{"compound": "gaseous Hf(SH)2", "system": "name: bis(sulfanyl)hafnium", "method": "B2GP-PLYP-D3(BJ)//ωB97X-D3(BJ)", "electronic energy of the triplet relative to the singlet [eV]": 0.45}
{"compound": "gaseous IrI3", "system": "name: iridium triiodide", "method": "B2GP-PLYP-D3(BJ)//ωB97X-D3(BJ)", "remark": "a ground state's spin is unsure", "electronic energy of the triplet relative to the singlet [eV]": 0.11, "electronic energy of the quintet relative to the singlet [eV]": 0.38}
{"compound": "gaseous BMe(AsH3)", "system": "name: (arsine)(methyl)boron", "method": "PBE0-D3(BJ)//ωB97X-D3(BJ)", "remark": "a ground state's spin is unsure", "electronic energy of the triplet relative to the singlet [eV]": -0.04}
{"compound": "gaseous HfI2", "system": "name: hafnium diiodide", "method": "r2SCAN-D4//ωB97X-D3(BJ)", "electronic energy of the triplet relative to the singlet [eV]": 0.11}
{"compound": "gaseous NbOF2⁻", "system": "singlet, anion of: difluorooxoniobium", "method": "r2SCAN-D4//ωB97X-D3(BJ)", "electronic energy of the triplet relative to the singlet [eV]": 0.10}
{"compound": "gaseous IrO2Cl", "system": "name: chlorodioxoiridium", "method": "B2GP-PLYP-D3(BJ)//ωB97X-D3(BJ)", "electronic energy of the triplet relative to the singlet [eV]": 1.01}
{"compound": "gaseous IrCp(SMe2)", "system": "name: (cyclopentadienyl)(dimethyl sulfide)iridium", "method": "PBE0-D3(BJ)//ωB97X-D3(BJ)", "remark": "a ground state's spin is unsure", "electronic energy of the triplet relative to the singlet [eV]": 0.12}
{"compound": "gaseous PtMe⁺", "system": "singlet, cation of: methylplatinum", "method": "B2GP-PLYP-D3(BJ)//ωB97X-D3(BJ)", "remark": "lacks the spin-orbit correction", "electronic energy of the triplet relative to the singlet [eV]": 0.13}
{"compound": "gaseous Co(SiCl3)(CO)3", "system": "name: tricarbonyl(trichlorosilyl)cobalt", "method": "PBE0-D3(BJ)//ωB97X-D3(BJ)", "electronic energy of the triplet relative to the singlet [eV]": 0.27}
{"compound": "gaseous Hf(NCO)2", "system": "name: bis(isocyanato)hafnium", "method": "PBE0-D3(BJ)//ωB97X-D3(BJ)", "electronic energy of the triplet relative to the singlet [eV]": 0.37}
{"compound": "gaseous AsO2⁺", "system": "singlet, cation of: arsenic dioxide", "method": "B2GP-PLYP-D3(BJ)//ωB97X-D3(BJ)", "electronic energy of the triplet relative to the singlet [eV]": 0.73}
{"compound": "gaseous Nb(OH)3", "system": "name: trihydroxoniobium", "method": "PBE0-D3(BJ)//ωB97X-D3(BJ)", "remark": "a ground state's spin is unsure", "electronic energy of the triplet relative to the singlet [eV]": -0.10}
{"compound": "gaseous Ta(NtBu)(NH2)", "system": "name: amido(tert-butylimido)tantalum", "method": "r2SCAN-D4//ωB97X-D3(BJ)", "electronic energy of the triplet relative to the singlet [eV]": 0.23}
{"compound": "gaseous IrOCl", "system": "name: chlorooxoiridium", "method": "PBE0-D3(BJ)//ωB97X-D3(BJ)", "electronic energy of the triplet relative to the singlet [eV]": 0.29}
{"compound": "gaseous Rh(OAc)2⁻", "system": "singlet, anion of: bis(acetato)rhodium", "method": "r2SCAN-D4//ωB97X-D3(BJ)", "electronic energy of the triplet relative to the singlet [eV]": 0.31}
{"compound": "gaseous YH2⁻", "system": "singlet, anion of: yttrium dihydride", "method": "r2SCAN-D4//ωB97X-D3(BJ)", "electronic energy of the triplet relative to the singlet [eV]": 0.26}
{"compound": "gaseous RuMeCl3", "system": "name: trichloro(methyl)ruthenium", "method": "r2SCAN-D4//ωB97X-D3(BJ)", "remark": "a ground state's spin is unsure", "electronic energy of the triplet relative to the singlet [eV]": -0.02, "electronic energy of the quintet relative to the singlet [eV]": 0.21}
{"compound": "gaseous RuO2(OH)⁻", "system": "singlet, anion of: hydroxodioxoruthenium", "method": "B2GP-PLYP-D3(BJ)//ωB97X-D3(BJ)", "electronic energy of the triplet relative to the singlet [eV]": 0.49}
{"compound": "gaseous MoCl(CO)4⁺", "system": "singlet, cation of: tetracarbonylchloromolybdenum", "method": "r2SCAN-D4//ωB97X-D3(BJ)", "remark": "a ground state's spin is unsure", "electronic energy of the triplet relative to the singlet [eV]": 0.28}
{"compound": "gaseous RhO2⁻", "system": "singlet, anion of: rhodium dioxide", "method": "PBE0-D3(BJ)//ωB97X-D3(BJ)", "electronic energy of the triplet relative to the singlet [eV]": 0.25}
{"compound": "gaseous NF2⁻", "system": "singlet, anion of: nitrogen difluoride", "method": "PBE0-D3(BJ)//ωB97X-D3(BJ)", "electronic energy of the triplet relative to the singlet [eV]": 0.20}
{"compound": "gaseous TaCl3(OtBu)⁻", "system": "singlet, anion of: (tert-butoxo)trichlorotantalum", "method": "B2GP-PLYP-D3(BJ)//ωB97X-D3(BJ)", "electronic energy of the triplet relative to the singlet [eV]": 0.22}
{"compound": "gaseous LaCp2⁻", "system": "singlet, anion of: bis(cyclopentadienyl)lanthanum", "method": "ωB97M-V//ωB97X-D3(BJ)", "remark": "a ground state's spin is unsure; spin-contaminated", "electronic energy of the triplet relative to the singlet [eV]": 0.10}
{"compound": "gaseous PBr2⁻", "system": "singlet, anion of: phosphorus dibromide", "method": "B2GP-PLYP-D3(BJ)//ωB97X-D3(BJ)", "electronic energy of the triplet relative to the singlet [eV]": 0.23}